Simulation summary

When PbSbO$_{2}$I (space group P2$_{1}$/m) is calculated with r²SCAN, the effective mass of electrons is 0.72 m0.

We ran HLE16 on the (100) surface of BaCoTe2O8 (space group C2/m) (8.4 Å film) and found that its magnetic moment per atom is 0.3 μ_B/atom.

When a (001) slab of Sc$_{3}$Se$_{2}$S (space group Immm) (11.4 Å slab) is calculated with MS-B86bl (remark: doubtful: it includes the strain energy of another functional's geometry), the γ$_{surf}$ is 0.6 J/m².

When Cu-site Zn ($\mathrm{Zn_{Cu}}$) in La$_{3}$Cu$_{2}$Al$_{3}$ (space group P2$_{1}$/m) (1 of 8 replaced) is calculated with GGA-PBEsol, the substitution energy E$_{sub}$ is -0.2 eV.

We ran r2SCAN+rVV10 on Mg-site Mn ($\mathrm{Mn_{Mg}}$) (site 2 of 2) in beta-magnesium molybdate (space group C2/m) (1 of 8 replaced) and found that its net magnetic moment of the simulation cell (spin only) is 5 Bohr magnetons and its highest spin magnetic moment among all atomic sites is 4.221 Bohr magnetons.

When Ir-site Pd ($\mathrm{Pd_{Ir}}$) in IrCoGa$_{2}$ (space group Fm$\bar{3}$m) (1 of 8 replaced) is calculated with GGA-PBEsol (remark: doubtful: the cells may be in different spin or electronic states, so their differences needn't come from the stated change), the mean density of states in a window of roughly ±0.4 eV centred on E$_{F}$ is 0.469 states/eV per atom, the spin polarisation in the vicinity of the Fermi level is 5.61 %, the net magnetic moment of the simulation cell (spin only) is 1.955 Bohr magnetons and the highest spin magnetic moment among all atomic sites is 0.622 Bohr magnetons.

When CuAsO$_{4}$ (space group I4$_{1}$md) is calculated with TM (remark: doubtful: it includes the strain energy of another functional's geometry), the enthalpy of formation is -0.9 eV atom⁻¹.

When In-site Sn ($\mathrm{Sn_{In}}$) (7-fold site) in Au$_{5}$In$_{3}$ (space group Cmcm) (1 of 12 replaced) is calculated with GGA-PBEsol, the lattice parameter a is 8.493 Å, the b-axis length is 7.319 Å, the lattice constant c is 10.17 Å, the mean dopant-site bond length (CN = 7) is 2.877 Å and the atomic volume change ΔΩ/Ω$_{0}$ is 0.528 %.

When a neutral Ag vacancy in Ba6AgN (space group R-3) (32-atom cell, from the pure elements) is calculated with r2SCAN+SOC (remark: doubtful: it includes the strain energy of another functional's geometry), the energy of formation is 0.4 eV.

When W-site Nb ($\mathrm{Nb_{W}}$) in hexagonal tungsten monocarbide (space group P$\bar{6}$m2) (1 of 18 replaced) is calculated with optPBE-vdW, the mean density of states in a window of roughly ±0.4 eV centred on E$_{F}$ is 0.208 states/eV per atom.

When Rb2ReBr6 (space group Fm-3m) is calculated with LDA (VWN) (remark: not the ground state), the highest spin magnetic moment among all atomic sites is 1.869 Bohr magnetons.

When In5AlN5As (space group P1) is calculated with HSEsol+SOC, the mean density of states in a window of roughly ±0.4 eV centred on E$_{F}$ is 0.053 states/eV per atom.